First-principles data

| compound | space group | theory | result |
|---|---|---|---|
| MgSiO3 | #12 | DFT-PBEsol | Mg–neighbour distance averaged over the 6 closest atoms 2.076 Å |
| Zn3MgAg2 | #63 | DFT-r2SCAN | Mg–neighbour distance averaged over the 6 closest atoms 2.669 Å |
| Mg2CdC3N6 | C2/m | DFT-PBEsol | Mg–neighbour distance averaged over the 6 closest atoms 2.202 Å; Cd–neighbour distance averaged over the 6 closest atoms 2.353 Å |
| WMg3O6 | #14 | DFT-r2SCAN | Mg–neighbour distance averaged over the 6 closest atoms 2.152 Å |
| kieserite-type MgH2SeO5 | - | DFT-PBE | Mg–neighbour distance averaged over the 6 closest atoms 2.118 Å |
| clinopyroxene MgGeO3 | C2/c | DFT-PBE | Mg–neighbour distance averaged over the 6 closest atoms 2.119 Å |
| ZnMgSr4B4O12 | #12 | DFT-PBE | Mg–neighbour distance averaged over the 6 closest atoms 2.125 Å; Zn–neighbour distance averaged over the 6 closest atoms 2.153 Å |